crystal, case, method, result
one HF molecule on free-standing monolayer h-BN with a four-atom hole (one N and its three neighbours) whose 6 rim atoms are replaced by O, at the transition state for passing through, r2SCAN+rVV10, distance between the center of mass and the sheet midplane 0.02 angstrom; in-plane separation between the molecular center of mass (COM) and the center of the defect 0.04 angstrom; acute angle between the line from the molecule's F to its H and the sheet's normal 89 degrees; Bader charge of the molecule -0.03 e; minimum H(molecule)–O(membrane) separation 1.84 angstrom; F-H bond length in the molecule 0.940 Å
single CO2 molecule on a pristine freestanding hexagonal SiO2 bilayer, translocation transition state, r2SCAN+rVV10, distance between the center of mass and the sheet midplane 1.11 angstrom; acute angle between the molecule's axis and the sheet's normal 0 degrees; Bader charge of the molecule -0.05 e; shortest distance from the molecule's O to the sheet's O 2.68 Å; minimum C(molecule)–Si(membrane) separation 3.11 angstrom; longest C-O bond length in the molecule 1.175 Å